DFT results

Task: estimate the WC result for MoNbTa (space group No. 139) (remark: doubtful: it includes the strain energy of another functional's geometry).
Answer: excess enthalpy over a mechanical mixture of P4/mmm TaMo2 and P4/mmm TaNb2 9.709 meV/atom

Q: What does HSE give for AuIrY2C (space group No. 123)?
A: The single-crystal elastic constant C33 is 480.9 GPa, the single-crystal elastic constant C44 is 39.98 GPa, the Poisson's ratio (Voigt–Reuss–Hill average) is 0.289, the longitudinal wave velocity of the polycrystalline aggregate is 4.636 km s⁻¹, the aggregate shear-wave velocity V_S is 2.526 km s⁻¹ and the Debye temperature (elastic) is 313.3 K.

Q: What does SCAN give for BaYNO (space group P4/mmm)?
A: The theoretical band-gap energy is 0.31 eV.

Task: estimate the LDA result for ordered W0.5Mo0.5Ge0.5Si1.5 (space group No. 8).
Answer: DOS within ~0.2 eV of E_F 0.102 states/eV per atom

Task: estimate the optB88-vdW result for Ga3Au2Y (space group No. 191) (remark: doubtful: it includes the strain energy of another functional's geometry).
Answer: formation energy -0.41 eV per atom

Task: estimate the r²SCAN result for Pd4S (space group P-421c) (+1% uniaxial strain along [110]).
Answer: frequency of the lowest Γ-point optical mode (negative values denote imaginary frequencies) 53.15 cm⁻¹

Q: What does PET-MAD-S 1.6 (machine-learned potential) give for ZrHfCN (space group No. 51)?
A: The formation energy is -1.45 eV per atom.

Task: estimate the r²SCAN result for CaAl2La (space group Fm-3m).
Answer: formation energy -0.30 eV per atom

Q: What does MACE-MPA-0 (machine-learned potential) give for CrPbF6 (space group No. 166)?
A: The volume per atom is 13.7 Å³/atom.

Task: estimate the GFN1-xTB (tight binding) result for B7N5P2 (space group No. 119) (at 20 GPa).
Answer: theoretical minimum vertical band gap 3.750 eV

Q: What does MACE-MPA-0 (machine-learned potential) give for GeS2 (space group No. 122) (remark: without LO-TO splitting)?
A: The highest Γ-point phonon frequency is 351 cm⁻¹.

Q: What does r²SCAN give for RbOsF6 (space group R-3) (on the lattice of KOsF6)?
A: The maximum site-projected spin moment is 1.668 Bohr magnetons.